{"formula": "α-cristobalite SiO2(101) at a hydroxyl coverage of 4.9 nm⁻² (one OH per silanol Si)", "case": "reaction O-WF5* + MeOH → O-WF4(OMe)* + HF (co-reactant's ligand exchange; following O-H* + WF6 → O-WF5* + HF; the grafted W is bonded to one O of the surface), 1.63 nm² surface cell", "xc": "r2SCAN+rVV10", "final length of the W-O bond formed in the reaction [angstrom]": 1.81, "final length of the H-O bond formed in the reaction [angstrom]": 0.97}
{"formula": "hydroxylated (010) surface of β-Ga2O3 with terminal and bridging OH densities of 5.8 and 5.8 nm⁻², respectively", "case": "reaction O-H* + WF6 → O-WF5* + HF (first ligand exchange), surface cell area 1.37 nm²", "xc": "r2SCAN+rVV10", "W–O distance for the bond formed in the reaction, in the product [angstrom]": 1.79}